Simulation summary

Task: estimate the HSE result for AlGa₆Mg (P4/mmm, no. 123) (at 5 GPa).
Answer: calculated E_gap 0.0 eV